Within DFT (LDA), a (010)-oriented surface of Y2IrGe [#11] (8.2 Å film) is found to have an electronic DOS in a window of about ±0.2 eV centered on the Fermi energy of 0.833 states/eV per atom.

The (001) surface of Ti5VIr6 [Immm] (6.1 Å film) was studied in vdW-DF-cx, where its electronic DOS in a window of about ±0.2 eV centered on the Fermi energy equals 1.053 states/eV per atom.